Computed values

Formula  Symmetry  System  Theory  Remark  Electron-wind coefficient K = Z*_wind ρ for current along the jump (negative for a push along the electron flow) [μΩ cm]
Rh  Fm3̄m  vacancy-mediated jump of one Co solute atom into an adjacent vacant Rh site, 2.69 Å hop along (0, 0.5, 0.5) in fractional coordinates  PBEsol + a wind-force scattering model  the same calculation in r2SCAN missed its lab check; its sign is often wrong in transition metals  45